## Al₂La [Fd3̄m], C-vacancy pair (Cᵢ–V_Al)
RPBE results
remark: not checked against measurements; probably only metastable against splitting into two defects
defect formation energy relative to the lowest-energy C site at the Al-rich limit where a native defect becomes spontaneous: 2.28 eV
defect formation energy relative to the lowest-energy C site at the La-rich limit where a native defect becomes spontaneous: 0.79 eV
formation energy above that of the most favorable C site, for chemical potentials at the middle of their allowed range: 1.37 eV

## Zr4Al3 [P6/mmm], C at a vacancy of Al near Al on Zr's site, replacing one 2d Zr atom
r2SCAN results
remark: not checked against measurements
defect formation energy relative to the lowest-energy C site at the Zr-rich limit where a native defect becomes spontaneous: 3.37 eV
defect formation energy relative to the lowest-energy C site at the Al-rich limit where a native defect becomes spontaneous: 2.04 eV
formation energy above that of the most favorable C site, for chemical potentials at the middle of their allowed range: 2.71 eV

## Al₅W [P6₃22], rearranged defect originating from C_W
RPBE results
remark: not checked against measurements; a host atom left its site as it relaxed
defect formation energy relative to the lowest-energy C site at the Al-rich limit where a native defect becomes spontaneous: 0.05 eV
defect formation energy relative to the lowest-energy C site at the W-rich limit where a native defect becomes spontaneous: 2.45 eV
formation energy above that of the most favorable C site, for chemical potentials at the middle of their allowed range: 1.25 eV

## Al6Re [Cmcm], interstitial C next to a vacancy of Al, vacancy on the 8f Al site
RPBE results
remark: not checked against measurements
defect formation energy relative to the lowest-energy C site at the Al-rich limit where a native defect becomes spontaneous: 1.93 eV
defect formation energy relative to the lowest-energy C site at the Re-rich limit where a native defect becomes spontaneous: 0.58 eV
formation energy above that of the most favorable C site, for chemical potentials at the middle of their allowed range: 0.79 eV